Simulation summary

Calculations on H_i in rhombohedral ordered Ga0.5Al0.5As0.5P0.5 in R3m, No. 160 with r2SCAN, against HSE06's band edges yield a donor CTL below the CB minimum of 1.00 eV, a deepest defect transition level, from the nearer of the VBM and CBM of 1.00 eV, an acceptor transition level relative to the valence band maximum of 1.10 eV and a defect formation energy of interstitial hydrogen in the +1 charge state for E_F at the top of the valence band of 0.96 eV.